Calculated properties

When Tl3ClBr2 in P-6m2 (-1.2% biaxial strain in the (0001) plane) is calculated with GGA-PBEsol, the hole mass (harmonic mean over directions) is 0.414 m_e.

We ran GGA-PBEsol on AlGa4PAs4 in Cm (+2.25% biaxial strain in the (001) plane, other dimensions held) and found that its hole mass (harmonic mean over directions) is 0.099 m_e, its energy relative to the unstrained cell is 11.51 meV/atom and its mean in-plane stress, positive in tension is 3.516 GPa.

When ordered Si1.5Ge1.5N4 in R3 is calculated with GGA-PBE (remark: doubtful), the hole mass (harmonic mean over directions) is 1.520 m_e.

When Sr2BiTaO6 in Pmm2 is calculated with rev-vdW-DF2 (remark: doubtful), the hole mass (harmonic mean over directions) is 1.146 m_e.

We ran GGA-PBE on AlGa5N6 in P31m and found that its hole mass (harmonic mean over directions) is 0.456 m_e.

We ran GGA-PBE on In2CdMg2SiO8 in Cm (+1.6% biaxial strain in the (001) plane, other dimensions held) (remark: doubtful) and found that its hole mass (harmonic mean over directions) is 5.134 m_e.

We ran GGA-PBE on Sc3InN4 in Cmmm (+2.4% biaxial strain in the (001) plane) and found that its hole mass (harmonic mean over directions) is 0.359 m_e, its energy relative to the unstrained cell is 16.79 meV/atom and its mean in-plane stress, positive in tension is 9.289 GPa.

When SnHfSrPbO6 in Pmmm (at 9 GPa) is calculated with vdW-DF-cx, the hole mass (harmonic mean over directions) is 0.593 m_e.

We ran rSCAN on Ge7Si3 in R3m and found that its hole mass (harmonic mean over directions) is 0.116 m_e.

When tetragonal lead titanate (at 16 GPa) is calculated with GGA-PBE, the hole mass (harmonic mean over directions) is 0.416 m_e.

When Sb2O3 in Fd-3m (+1% biaxial strain in the (001) plane, other dimensions held) is calculated with r2SCAN+D4 (remark: doubtful), the hole mass (harmonic mean over directions) is 2.088 m_e.

We ran LDA on Ga3InSe2S2 in P3m1 (+1% biaxial strain in the (0001) plane) and found that its hole mass (harmonic mean over directions) is 0.208 m_e, its energy relative to the unstrained cell is 1.684 meV/atom and its mean in-plane stress, positive in tension is 1.145 GPa.

We ran GGA-PBE on t-selenium and found that its hole mass (harmonic mean over directions) is 0.467 m_e, its shear modulus (Hill average) is 6.40 GPa, its Young's modulus (Hill average) is 15.66 GPa, its elastic constant C11 is 7.60 GPa and its elastic constant C12 is 2.52 GPa. Measurements on Se (P3121) find a hole mass of 1.4 m_e (trigonal, density-of-states), a shear modulus of 9.2 GPa (trigonal, isotropic value for single-crystal data), a Young's modulus of 23.4 GPa (hexagonal, isotropic average from single-crystal elastic constants, ultrasonics), a C11 of 18.7 GPa (hexagonal, single crystal, 300 K) and a C12 of 7.1 GPa (hexagonal, single crystal, 300 K).

When Zn2CdS2Se in P3m1 is calculated with mBJ, the hole mass (harmonic mean over directions) is 0.556 m_e.

When AuLa4LiO8 in Cmmm (+1.5% uniaxial strain along [001]) is calculated with GGA-PBEsol, the hole mass (harmonic mean over directions) is 4.152 m_e, the energy relative to the unstrained cell is 2.390 meV/atom and the uniaxial stress, positive in tension is 3.573 GPa.

We ran PBE+D3 on ordered Ge0.5Si0.5O2 in P2_1/c (+1.5% uniaxial strain along [001]) and found that its hole mass (harmonic mean over directions) is 1.357 m_e.

We ran GGA-PBE on titanium orthosilicate in I4_1md (+0.75% biaxial strain in the (100) plane) and found that its hole mass (harmonic mean over directions) is 1.645 m_e, its energy relative to the unstrained cell is 1.842 meV/atom and its mean in-plane stress, positive in tension is 4.294 GPa.

When Al4N3F3 in C2 (+1% biaxial strain in the (001) plane) is calculated with GGA-PBEsol, the hole mass (harmonic mean over directions) is 2.080 m_e.

When ordered W0.25Mo0.75O3 in Pm (+1.5% biaxial strain in the (001) plane, other dimensions held) is calculated with rVV10, the hole mass (harmonic mean over directions) is 1.898 m_e, the energy relative to the unstrained cell is 4.812 meV/atom and the mean in-plane stress, positive in tension is 3.764 GPa.

We ran GGA-PBE on Li6CdCl8 in Fm-3m (remark: doubtful) and found that its hole mass (harmonic mean over directions) is 1.549 m_e.

We ran revPBE on Ba2GaTaO6 in P4/mmm (remark: doubtful) and found that its hole mass (harmonic mean over directions) is 1.401 m_e.

We ran GGA-PBEsol on ordered Mg0.75Cd0.25O in Cm (at 2 GPa) and found that its hole mass (harmonic mean over directions) is 2.260 m_e.

We ran r²SCAN on Al2YScO6 in P4/mmm and found that its hole mass (harmonic mean over directions) is 0.715 m_e.

When Zr2S3Se in P3m1 (on the lattice of Sn2S3Se) is calculated with optB88-vdW, the hole mass (harmonic mean over directions) is 0.321 m_e.